First-principles data

Compound & Symmetry & Case & Functional & Remark & Result \\
\hline
HfB$_{2}$ & P6/mmm, #191 & shear displacement of 1/3[11-2-3] across the (01-11) slip plane, interplanar spacing 1.43 Å at the slip plane & RPBE on r2SCAN geometries & not checked against measurements & unstable stacking fault energy γ$_{usf}$ with relaxation only normal to the slip plane 4040 mJ/m² \\
N$_{2}$ substituting for Se in freestanding monolayer 2H-WSe$_{2}$ & - & - & dielectric-dependent range-separated hybrid r2SCAN & - & preferred charge state when the Fermi level lies at the middle of the band gap 0.00 e; most positive stable charge state 1 e; most negative stable charge state -1 e \\
polar orthorhombic (Pca21) Hf0.5Zr0.5O2 with Y on 6.25% of the cation sites, Ge on 3.12% of the cation sites and compensating vacancies on 1.56% of the O sites & - & stress-free, one quasi-random Zr15Hf14Y2GeO63 cell & LDA & not checked against measurements & orientationally averaged ε$_{∞}$ 5.23 \\
Al solute at a Σ17 [001](410) symmetric tilt GB in fcc Cu & - & one segregated atom for every 0.79 nm² of boundary & RPBE & only its sign in r2SCAN was checked against measurements & change in Griffith work of interfacial separation per solute atom (Rice-Wang, negative if embrittling), solute kept at the site where cleavage finds it 0.14 eV \\